{"formula": "gas-phase reaction SiH3OC(CF3)(CHC(CF3)(O)) → SiH2OC(CF3)(CHC(CF3)(O)) + H", "xc": "a collision-limit estimate on ωB97M(2)//PBE0-D3(BJ) with Lindemann falloff", "remark": "not checked against measurements", "upper bound on the rate constant as log10(k/s⁻¹), 300 °C, 100 Pa N2": -0.2}